DFT results

We ran v2-sregTM on NiHf₄Si [P4/mcc, tetragonal] and found that its D(E) averaged from about 0.4 eV below to about 0.4 eV above EF is 0.947 states/eV per atom. When a neutral vacant Pd site (Va_Pd) (site 2 of 3) in Pd₄Lu₃ [R3̄, rhombohedral] (28-atom supercell) is calculated with r2SCAN meta-GGA, the D(E) averaged from about 0.4 eV below to about 0.4 eV above EF is 0.465 states/eV per atom. We ran SCAN+rVV10 on Zn₂RhTi₃ [P4mm, tetragonal] and found that its D(E) averaged from about 0.4 eV below to about 0.4 eV above EF is 0.640 states/eV per atom. When a neutral vacant Hf site (Va_Hf) in Hf₂CSb [P6₃/mmc, hexagonal] (32-atom supercell) is calculated with r2SCAN meta-GGA, the D(E) averaged from about 0.4 eV below to about 0.4 eV above EF is 0.430 states/eV per atom. We ran GAM on a neutral Ni self-interstitial (Niᵢ) in Ni₂Y₂Te [P6̄m2, hexagonal] (35-atom supercell) and found that its D(E) averaged from about 0.4 eV below to about 0.4 eV above EF is 0.848 states/eV per atom. We ran r2SCAN meta-GGA on In₇CuLa₂ [P4mm, tetragonal] and found that its D(E) averaged from about 0.4 eV below to about 0.4 eV above EF is 0.376 states/eV per atom. We ran r2SCAN meta-GGA on BiCaBa [P4/nmm, tetragonal] and found that its D(E) averaged from about 0.4 eV below to about 0.4 eV above EF is 1.142 states/eV per atom, its Hill shear modulus is 12.06 GPa, its Young's modulus E in the Hill approximation is 31.17 GPa, its C11 is 46.34 GPa, its C12 is 16.87 GPa and its C13 is 14.43 GPa. When a Ca substitutional on Sr (Ca_Sr) in CrCuSrAs₂ [I4̄m2, tetragonal] (site fraction 1/5) is calculated with r2SCAN meta-GGA, the D(E) averaged from about 0.4 eV below to about 0.4 eV above EF is 0.380 states/eV per atom, the spin polarisation in the vicinity of the Fermi level is 89.86 %, the cell spin magnetic moment is 15 μB and the highest spin magnetic moment among all atomic sites is 3.249 μB. When a neutral C interstitial in SrMg2In9 [P4/mmm] (24-atom cell) is calculated with optB88-vdW, the D(E) averaged from about 0.4 eV below to about 0.4 eV above EF is 0.434 states/eV per atom. We ran r2SCAN+SOC on a neutral vacant Ti site (Va_Ti) in SnTi₂N [P6₃/mmc, hexagonal] (32-atom supercell) and found that its D(E) averaged from about 0.4 eV below to about 0.4 eV above EF is 0.605 states/eV per atom. We ran HSE06 hybrid DFT on Co₄IrNb [F4̄3m, cubic] (remark: doubtful: the run may have ended in a false, metastable or unconverged electronic or spin state) and found that its D(E) averaged from about 0.4 eV below to about 0.4 eV above EF is 0.439 states/eV per atom and its spin polarisation in the vicinity of the Fermi level is -65.52 %. We ran vdW-DF2 on Au₂Ti [I4/mmm, tetragonal] and found that its D(E) averaged from about 0.4 eV below to about 0.4 eV above EF is 0.696 states/eV per atom, its spin polarisation in the vicinity of the Fermi level is 26.44 % and its highest spin magnetic moment among all atomic sites is 0.323 μB. When Nb substituting for W in Sc2WRh9 [P4/mmm] (1 in 4) is calculated with DFT (PBEsol), the D(E) averaged from about 0.4 eV below to about 0.4 eV above EF is 0.885 states/eV per atom. When a Ta substitutional on Sc (Ta_Sc) in AlFe₃Sc₂ [P6₃/mmc, hexagonal] (site fraction 1/12) is calculated with DFT-LDA, the D(E) averaged from about 0.4 eV below to about 0.4 eV above EF is 1.020 states/eV per atom, the spin polarisation in the vicinity of the Fermi level is -12.22 %, the cell spin magnetic moment is 20.62 μB and the highest spin magnetic moment among all atomic sites is 1.463 μB. We ran HSE06 hybrid DFT on an O substitutional on N (O_N) (site 2 of 2) in InZr₄N₃ [P6₃/mmc, hexagonal] (site fraction 1/18) and found that its D(E) averaged from about 0.4 eV below to about 0.4 eV above EF is 0.252 states/eV per atom. We ran r2SCAN meta-GGA on a neutral Ca-on-W antisite defect (Ca_W) in W₂CaB₆ [Immm, orthorhombic] (27-atom supercell) and found that its D(E) averaged from about 0.4 eV below to about 0.4 eV above EF is 0.218 states/eV per atom. We ran r2SCAN meta-GGA on Ba substituting for Sr in SrPdSn3 [I4mm] (1 in 5) and found that its D(E) averaged from about 0.4 eV below to about 0.4 eV above EF is 0.312 states/eV per atom. We ran DFT (PBEsol) on Nb₅Ti [C2/m, monoclinic] and found that its D(E) averaged from about 0.4 eV below to about 0.4 eV above EF is 1.445 states/eV per atom. When a Ni substitutional on Fe (Ni_Fe) in Fe₂YSiP [I4mm, tetragonal] (site fraction 1/10) is calculated with r2SCAN meta-GGA, the D(E) averaged from about 0.4 eV below to about 0.4 eV above EF is 0.509 states/eV per atom. When Au₂AgPt₃Mg₆Ba₃ [Fmm2, orthorhombic] is calculated with HSEsol, the D(E) averaged from about 0.4 eV below to about 0.4 eV above EF is 0.362 states/eV per atom. When Ni₄HfMg₃ [P4/mmm, tetragonal] is calculated with HSE06 hybrid DFT, the D(E) averaged from about 0.4 eV below to about 0.4 eV above EF is 0.452 states/eV per atom. We ran r2SCAN+rVV10 on Sn₆Cu₃Au₂Co [P3m1, trigonal] and found that its D(E) averaged from about 0.4 eV below to about 0.4 eV above EF is 0.411 states/eV per atom. When a Na substitutional on Ag (Na_Ag) in AgTi₂ [I4/mmm, tetragonal] (with 11.1% sodium) is calculated with r2SCAN+SOC, the D(E) averaged from about 0.4 eV below to about 0.4 eV above EF is 0.787 states/eV per atom. We ran WC on Ni₂NbTaSi₂ [Pmn2₁, orthorhombic] and found that its D(E) averaged from about 0.4 eV below to about 0.4 eV above EF is 0.592 states/eV per atom. We ran r2SCAN+D3(BJ)-ATM on a Sb substitutional on P (Sb_P) (4-fold site) in Cu₄Sr₂GeP₃ [P4̄m2, tetragonal] (site fraction 1/12) and found that its D(E) averaged from about 0.4 eV below to about 0.4 eV above EF is 0.285 states/eV per atom. We ran r2SCAN meta-GGA on Al₃Ag₄MgCa₂ [P4̄m2, tetragonal] and found that its D(E) averaged from about 0.4 eV below to about 0.4 eV above EF is 0.455 states/eV per atom. When Ga₃FeSr₂ [P6₃/mmc, hexagonal] is calculated with r2SCAN meta-GGA (remark: not the ground state), the D(E) averaged from about 0.4 eV below to about 0.4 eV above EF is 0.492 states/eV per atom, the spin polarisation in the vicinity of the Fermi level is -22.09 % and the highest spin magnetic moment among all atomic sites is 3.051 μB. When a neutral Co-on-Ga antisite (site 3 of 3) in Fe3Co2Ga3 [R3m] (48-atom cell) is calculated with r2SCAN meta-GGA (remark: doubtful: the cells may be in different spin or electronic states, so their differences needn't come from the stated change), the D(E) averaged from about 0.4 eV below to about 0.4 eV above EF is 0.724 states/eV per atom, the spin polarisation in the vicinity of the Fermi level is -12.08 % and the cell spin magnetic moment is 7.098 μB. When VHfS₂Te₂ [P2/m, monoclinic] is calculated with r2SCAN meta-GGA, the D(E) averaged from about 0.4 eV below to about 0.4 eV above EF is 0.452 states/eV per atom, the spin polarisation in the vicinity of the Fermi level is 62.13 % and the highest spin magnetic moment among all atomic sites is 1.504 μB. When a Mo substitutional on Nb (Mo_Nb) (site 3 of 3) in Nb₅Ta₇ [Cmmm, orthorhombic] (site fraction 1/10) is calculated with r2SCAN+SOC, the D(E) averaged from about 0.4 eV below to about 0.4 eV above EF is 1.286 states/eV per atom. We ran DFT (PBEsol) on a neutral Gd self-interstitial (Gdᵢ) in InRhGd₄ [F4̄3m, cubic] (24-atom supercell) and found that its D(E) averaged from about 0.4 eV below to about 0.4 eV above EF is 1.395 states/eV per atom, its spin polarisation in the vicinity of the Fermi level is -34.66 %, its cell spin magnetic moment is 123.3 μB and its highest spin magnetic moment among all atomic sites is 7.191 μB. We ran WC on an As substitutional on Ge (As_Ge) in CoFe₁₂Ge₃ [Pm3̄m, cubic] (site fraction 1/6) and found that its D(E) averaged from about 0.4 eV below to about 0.4 eV above EF is 1.040 states/eV per atom, its spin polarisation in the vicinity of the Fermi level is -6.21 %, its cell spin magnetic moment is 46.32 μB and its highest spin magnetic moment among all atomic sites is 2.403 μB.